Simulation summary

formula & symmetry & system & theory & remark & result \\
\hline
S$_{5}$SeZn$_{6}$ & P1 & neutral sulfur self-interstitial, simulation box of 36 atoms & r²SCAN & - & theoretical maximum gap around the Fermi energy 1.845 eV; theoretical energy separation between the highest filled and lowest empty states 1.845 eV \\
TiNb5Co3Ni3 & Imm2 & - & PBEsol & - & DOS near E$_{F}$ (about ±0.4 eV) 1.016 states/eV per atom \\
(001)-oriented Ag$_{5}$Pd$_{2}$ surface & C2/c & 11.0 Å thin film & v2-sregTM & doubtful & DOS near E$_{F}$ (about ±0.2 eV) 0.312 states/eV per atom \\
MgLaY & I4mm & - & r²SCAN & - & DOS near E$_{F}$ (about ±0.2 eV) 1.225 states/eV per atom; average Fermi velocity 2.178 10⁵ m/s \\